Simulation summary

hydrogenated amorphous silicon carbide (SiC:H) with 42% H (modelled as Si40C44H60), one Kr atom, at one cell's lowest site, centred 2.44 Å from the nearest atom of the undisturbed glass, closest contact Kr to H 2.59 Å, at rest by r2SCAN+rVV10 (remark: the glass is a bond-switching model) -> Bader charge of Kr 0.00 e, largest displacement of an atom of the glass 0.16 Å, strain energy of the glass 0.04 eV
p-OSG (SiCOH) with 2 CH3 per 3 Si (cell composition Si27C18O45H54), one Kr atom, lowest-energy interstitial site of one cell, centre 3.13 Å from the nearest pristine host atom, shortest contact with the host Kr···H 3.15 Å, static configuration by r2SCAN+rVV10 (remark: the glass is a bond-switching model) -> Bader charge of Kr 0.00 e, largest displacement of an atom of the glass 0.04 Å, strain energy of the glass 0.00 eV